Simulation summary

compound & symmetry & functional & direct absorption edge (α = 1 μm⁻¹) [eV] & computed optical absorption onset relative to E$_g$ [eV] & direct absorption edge (α = 10 μm⁻¹) [eV] & direct optical absorption coefficient α at λ = 589 nm [per μm] & theoretical maximum power conversion efficiency of a 0.5 μm thick solar cell from direct absorption [%] \\
\hline
Rb2Sn(IO3)6 & R-3 & r2SCAN shifted to the HSE06 gap & 4.77 & 0.18 & 4.87 & 0.00 & 0.0 \\
SrBiO(BO$_3$) & P2$_1$/c, #14 & r2SCAN shifted to the HSE06 gap+SOC & 4.32 & 0.08 & 4.57 & 0.00 & 0.0 \\
Li2La2O2TeSe & P4mm & r2SCAN shifted to the HSE06 gap & 3.39 & 0.35 & 3.90 & 0.00 & 1.9 \\
HAsO$_3$ & P2$_1$/c, #14 & r2SCAN+rVV10 shifted to the HSE06 gap & 5.90 & 0.15 & 6.76 & 0.00 & 0.0 \\